Simulation summary

AlBiHg2O6 [R3, No. 146], on the lattice of Cd2AlBiO6
functional: MACE-MPA-0 (machine-learned potential)
wavenumber of the lowest-lying optical phonon at the Brillouin zone centre (negative if imaginary): 71.07 cm^-1

Ag3Mo [Pmmm, No. 47]
functional: SG4
density of electronic states g(E) within roughly 0.2 eV on either side of the Fermi level: 0.701 states/eV per atom

Ag2PdY3 [P4/mmm, No. 123], at 1.5 GPa
functional: r²SCAN
wavenumber of the lowest-lying optical phonon at the Brillouin zone centre (negative if imaginary): 59.50 cm^-1

Al2CO [P-4m2], +1.5% biaxial strain in the (001) plane
functional: PBEsol on HSE06 bands + SOC
orientation-averaged electron mobility at 300 K: 509.6 cm2/V·s
electron mobility (strain-plane average, 300 K): 303.1 cm2/V·s
μe at 300 K (⊥ strained plane): 922.5 cm2/V·s
hole mobility at 300 K averaged over x, y and z: 64.85 cm2/V·s
300 K average hole mobility in the plane of the applied strain: 90.31 cm2/V·s
hole mobility μh normal to the plane of strain at 300 K: 13.93 cm2/V·s

Mo3NbTa2 [Cmm2, No. 35]
functional: SevenNet-l3i5 (machine-learned potential)
bulk modulus K: 219 GPa

As2MoNb [Imm2, No. 44]
functional: r2SCAN-L
density of electronic states g(E) within roughly 0.2 eV on either side of the Fermi level: 0.422 states/eV per atom
mean carrier speed at the Fermi energy: 4.168 10⁵ m/s

AsBa3Br3 [Pm-3m, No. 221]
functional: PET-OMat-S (machine-learned potential)
volume: 42.3 Å^3/atom

P2VW [P-3m1, No. 164]
functional: PET-OMat-S (machine-learned potential)
second-order elastic constant C44: 223.0 GPa
Voigt-Reuss-Hill Poisson ratio ν_VRH: 0.214
longitudinal acoustic velocity (polycrystalline average): 6.441 km/s
transverse acoustic velocity vT in polycrystalline form: 3.885 km/s
elastic Debye temperature θD: 531.4 K